First-principles data

| formula | case | theory | remark | shortest Ta–Ta bond length [angstrom] | Ta-Ta bond length (max) [angstrom] | shortest Ta–O bond length to the adsorbate [angstrom] | d_max(Ta–O_ads) [angstrom] |
|---|---|---|---|---|---|---|---|
| clean Ta(110) surface | surface Ta atom (bonded to 10 Ta, and to 2 O of the adsorbate; 0.1 Å above the adsorbate-free surface's top heavy atom) beside reacted O2 (split into 2 × O (on Ta)), adsorbate coverage of 0.81 per nm² | r²SCAN+rVV10 | other products may be lower | 2.83 | 3.48 | 2.02 | 2.07 |